tetragonal K2NiBr5 [P4/mmm]
functional: r²SCAN+U+rVV10
net magnetic moment μ: 0.0 μB per atom